First-principles data

Within HSE06 + spin-orbit coupling, Si0.78125Ge0.21875/Si0.96875Ge0.03125 on Si0.96875Sn0.03125(001) is found to have a ΔEc (Si0.96875Ge0.03125 relative to Si0.78125Ge0.21875) of -0.143 eV, a ΔEv (Si0.78125Ge0.21875 relative to Si0.96875Ge0.03125) of 0.143 eV, a calculated Eg(Si0.78125Ge0.21875) of 1.031 eV and a calculated Eg(Si0.96875Ge0.03125) of 1.031 eV.
a ZnSe0.25S0.75/GaP0.75As0.25 heterostructure, strained to AlP (110) was studied in HSE06 + spin-orbit coupling (remark: this method failed a lab check: barrier for electrons), where its ΔEc (GaP0.75As0.25 relative to ZnSe0.25S0.75) equals 0.115 eV.
Within HSE06 + spin-orbit coupling, In0.1875Al0.8125As0.75P0.25/In0.0625Al0.6875Ga0.25As on GaAs(001) is found to have a ΔEc (In0.0625Al0.6875Ga0.25As relative to In0.1875Al0.8125As0.75P0.25) of 0.138 eV, a ΔEv (In0.1875Al0.8125As0.75P0.25 relative to In0.0625Al0.6875Ga0.25As) of -0.169 eV, a calculated Eg(In0.1875Al0.8125As0.75P0.25) of 1.951 eV and a calculated Eg(In0.0625Al0.6875Ga0.25As) of 1.920 eV.
a Ga0.6875Al0.3125Sb/InAs heterostructure, strained to InAs (001) was studied in HSE06 + spin-orbit coupling, where its ΔEc (InAs relative to Ga0.6875Al0.3125Sb) equals -1.204 eV, its ΔEv (Ga0.6875Al0.3125Sb relative to InAs) equals 0.508 eV, its calculated Eg(Al0.3125Ga0.6875Sb) equals 0.996 eV and its calculated Eg(InAs) equals 0.300 eV.
a Sn0.09375Ge0.90625/Ge0.5Si0.5 heterostructure, strained to Ge (001) was studied in HSE06 + spin-orbit coupling, where its ΔEc (Ge0.5Si0.5 relative to Sn0.09375Ge0.90625) equals -0.282 eV, its ΔEv (Sn0.09375Ge0.90625 relative to Ge0.5Si0.5) equals 0.490 eV, its calculated Eg(Ge0.90625Sn0.09375) equals 0.459 eV and its calculated Eg(Si0.5Ge0.5) equals 0.668 eV.
Within HSE06 + spin-orbit coupling, Hg0.125Mg0.875S0.5625Te0.4375/InAs on InAs(110) (remark: this method failed a lab check: barrier for electrons) is found to have a ΔEc (InAs relative to Hg0.125Mg0.875S0.5625Te0.4375) of -0.974 eV.
a Hg0.5625Zn0.4375S0.3125Te0.6875/Cd0.9375Hg0.0625Se heterostructure, strained to CdSe (001) was studied in HSE06 + spin-orbit coupling, where its ΔEc (Cd0.9375Hg0.0625Se relative to Hg0.5625Zn0.4375S0.3125Te0.6875) equals -0.027 eV, its ΔEv (Hg0.5625Zn0.4375S0.3125Te0.6875 relative to Cd0.9375Hg0.0625Se) equals 0.742 eV, its calculated Eg(Hg0.5625Zn0.4375S0.3125Te0.6875) equals 0.547 eV and its calculated Eg(Hg0.0625Cd0.9375Se) equals 1.262 eV.
Within HSE06 + spin-orbit coupling, a Ge/Ge0.25Si0.75 heterostructure, strained to Ge0.25Si0.75 (001) is found to have a ΔEc (Ge0.25Si0.75 relative to Ge) of -0.347 eV, a ΔEv (Ge relative to Ge0.25Si0.75) of 0.784 eV, a calculated Eg(Ge) of 0.583 eV and a calculated Eg(Si0.75Ge0.25) of 1.020 eV.